Calculated properties

1. HfSnPt$_{2}$S$_{8}$ (space group C2/m, no. 12), C2/m chemical order, 33% hetero-pairs: r²SCAN crystallographic density D$_{x}$ 5.976 g cm⁻³, avg. NN distance r$_{NN}$ 2.433 angstrom, a-axis lattice constant 12.69 angstrom, lattice constant b 7.179 angstrom, unit-cell parameter c 12.18 angstrom, conventional-cell β 109.1 deg